First-principles data

Q: What does r2SCAN+rVV10 give for C7H8MnN4O3 in P-1, No. 2?
A: The mean electron mass is 2.90 electron masses.

Task: estimate the r2SCAN+rVV10 result for GaTeI in Pmn2_1, No. 31.
Answer: nearest neighbours (Ga–I) 2.53 Å and nearest neighbours (Ga–Te) 2.63 Å

Q: What does r2SCAN+rVV10 shifted to the HSE06 gap give for C7H14Cl2O3 in Pmn21?
A: The refractive index at 589 nm (along a) is 1.62, the refractive index at 589 nm (along b) is 1.55 and the refractive index at 589 nm (along c) is 1.56.

Task: estimate the r2SCAN+rVV10 result for Y6AuTe2 in Pnma, No. 62.
Answer: states at the Fermi level 0.63 per eV per atom

Task: estimate the r2SCAN+rVV10 result for Y4SbTe3 in I4/mmm.
Answer: band centre from the Fermi level (filled shells, Te 5s) -12.95 eV, electrons per atom (filled shells, Te 5p) 4.5 and band centre from the Fermi level (filled shells, Te 5p) -4.65 eV

Task: estimate the r2SCAN+U result for CaNiSc4O8 in R3m, No. 160.
Answer: mean Bader charge (Ca) 1.56 e, mean Bader charge (Ni) 1.30 e, mean Bader charge (Sc) 2.08 e and mean Bader charge (O) -1.40 e

Q: What does DFT (r2SCAN) give for Li4PdSbO6 in C2, No. 5?
A: The electron mass (at 10° from a) is 2.8 m_e, the electron mass (at 10° from the normal to the ab plane) is 5.2 m_e and the electron mass (along b) is 5.7 m_e.

Task: estimate the r2SCAN+rVV10 result for Mg5O4(OH)2 in P-3m1.
Answer: energy above hull 17 meV/atom, cohesive energy 4.95 eV/atom and density 3.21 g/cm³

Q: What does DFT (r2SCAN) give for SrAg2Ga in P6_3/mmc, No. 194?
A: The absorption of a small sphere in water (400 to 700 nm) is 42 μm²/μm³ and the absorption of a small sphere in water (700 to 1350 nm) is 4.1 μm²/μm³.

Q: What does DFT (r2SCAN) give for MgPt6Al8 in R-3, No. 148?
A: The mean interband ε2 from 800 to 2500 nm is 15.

Q: What does r2SCAN+SOC give for Na4LaSc3Se8 in R-3m, No. 166?
A: The valence split off energy is 0.39 eV, the valence spin splitting is 0.00 meV, the valence spin splitting coefficient α is 0.00 eV Å, the conduction spin splitting is 0.00 meV and the conduction spin splitting coefficient α is 0.00 eV Å.

Task: estimate the DFT (r2SCAN) result for BaPt3Ag2 in P6/mmm, No. 191.
Answer: nearest neighbours (Pt–Ag) 2.77 Å and nearest neighbours (Ba–Ag) 3.22 Å

Task: estimate the DFT (r2SCAN) result for CoPdSe3 in P-1.
Answer: site moments (Co) 1.04 μB and site moments (Pd) 0.06 μB

Task: estimate the DFT (r2SCAN) result for Ba3Nb6Si4O26 in P-62m, No. 189.
Answer: gap slope with pressure 49.4 meV/GPa, theoretical gap slope with log volume -5.02 eV, theoretical least direct gap slope with log volume -4.76 eV and hydrostatic bulk modulus 102 GPa

Task: estimate the DFT (r2SCAN) result for La2Ni16Al in R3m.
Answer: plasma frequency 2.55 eV, rms Fermi velocity 1.83 ×10⁵ m/s, resistivity times mean free path 18.8 ×10⁻¹⁶ Ω m², lowest plasma frequency 2.40 eV, highest plasma frequency 2.62 eV and resistivity times mean free path along best axis 18.2 ×10⁻¹⁶ Ω m²

Task: estimate the DFT (r2SCAN) result for La3PtCu3 in Imm2, No. 44.
Answer: wavelength (dip in reflectance) 490 nm and reflectance (dip in reflectance) 43 %